polar orthorhombic (Pca21) ZrO2 with La on 6.25% of the cation sites and Ta on 6.25% of the cation sites, (001) film at 0% biaxial strain, one quasi-random Zr28La2Ta2O64 cell, uniform polarization reversal with the polar and spacer layers swapping roles / PBEsol (remark: not checked against measurements) / E_reversed − E_initial (dopants fixed in place) -3.6 meV per formula unit / half the switched polarization along c 51.9 μC cm⁻²
Ca/W co-substituted Pca2₁ HfO2 (Ca on 3.12% of cation sites, W on 3.12% of cation sites), zero pressure, single Hf30CaWO64 SQS realization, uniform (no nucleation or domain walls) switching through the tetragonal phase / PBEsol (remark: not checked against measurements) / E_reversed − E_initial (dopants fixed in place) -3.0 meV per formula unit / half the switched polarization along c 53.7 μC cm⁻²
wurtzite Al0.67Sc0.33N with 4.17% Mg and 4.17% Hf on the cation sublattice, zero external stress, single Al28Sc16Hf2Mg2N48 SQS cell, concerted ferroelectric switching via layered hexagonal geometry / PBEsol (remark: not checked against measurements) / E_reversed − E_initial (dopants fixed in place) 6.5 meV per formula unit / half the switched polarization along c 100.4 μC cm⁻²
Mg/Mo co-substituted Pca2₁ HfO2 (Mg on 6.25% of cation sites, Mo on 6.25% of cation sites), zero stress, single Hf28Mg2Mo2O64 SQS cell, homogeneous polarization switching with polar and spacer layers interchanged / r²SCAN (remark: not checked against measurements) / E_reversed − E_initial (dopants fixed in place) 4.5 meV per formula unit / half the switched polarization along c 50.8 μC cm⁻²
polar Pca2₁ phase of HfO2 doped with N on 3.12% of anion sites and compensated by vacancies on 1.56% of O sites, (111)-oriented film under 0% in-plane biaxial strain, Hf32O61N2 cell, homogeneous polarization reversal in which the polar layers become spacers and the spacers become polar / r²SCAN (remark: not checked against measurements) / E_reversed − E_initial (dopants fixed in place) 32.1 meV per formula unit / half the switched polarization along c 49.8 μC cm⁻²
polar orthorhombic (Pca21) Hf0.75Zr0.25O2 with Ge on 6.25% of the cation sites, stress-free, one quasi-random Hf23Zr7Ge2O64 cell, uniform polarization reversal with the polar and spacer layers swapping roles / r2SCAN+rVV10 (remark: not checked against measurements) / E_reversed − E_initial (dopants fixed in place) -1.9 meV per formula unit / half the switched polarization along c 44.6 μC cm⁻²
polar orthorhombic (Pca21) HfO2 with Sc on 6.25% of the cation sites and W on 3.12% of the cation sites, stress-free, one quasi-random Hf29Sc2WO64 cell, uniform polarization reversal with the polar and spacer layers swapping roles / r²SCAN (remark: not checked against measurements) / E_reversed − E_initial (dopants fixed in place) 1.6 meV per formula unit / half the switched polarization along c 51.7 μC cm⁻²
Sc/Mo co-substituted Pca2₁ Hf0.5Zr0.5O2 (Sc on 12.5% of cation sites, Mo on 6.25% of cation sites), zero stress, single Hf13Zr13Sc4Mo2O64 SQS cell, homogeneous polarization switching with polar and spacer layers interchanged / r²SCAN (remark: not checked against measurements) / E_reversed − E_initial (dopants fixed in place) -1.8 meV per formula unit / half the switched polarization along c 45.2 μC cm⁻²
Ca/Ta co-substituted Pca2₁ Hf0.5Zr0.5O2 (Ca on 6.25% of cation sites, Ta on 12.5% of cation sites), zero pressure, single Hf13Zr13Ta4Ca2O64 SQS realization, uniform (no nucleation or domain walls) switching through the tetragonal phase / r²SCAN (remark: not checked against measurements; the tetragonal structure is distorted) / E_reversed − E_initial (dopants fixed in place) -14.7 meV per formula unit / half the switched polarization along c 50.6 μC cm⁻²
HfO2:Gd (Pca2₁, 6.25% cation-site substitution, 1.56% of O sites vacant for charge balance), Hf30Gd2O63 SQS (one configuration), (111) film strained biaxially by +2%, collective polarization reversal with role reversal of polar and spacer layers / LDA (remark: not checked against measurements) / E_reversed − E_initial (dopants fixed in place) 13.9 meV per formula unit / half the switched polarization along c 45.3 μC cm⁻²
Hf0.5Zr0.5O2, polar orthorhombic Pca21 structure, O sublattice 1.56% vacant with no charge compensation, Hf16Zr16O63 SQS (one configuration), (111) film strained biaxially by +2%, collective polarization reversal with role reversal of polar and spacer layers / PBEsol (remark: not checked against measurements) / E_reversed − E_initial (dopants fixed in place) 3.3 meV per formula unit / half the switched polarization along c 49.7 μC cm⁻²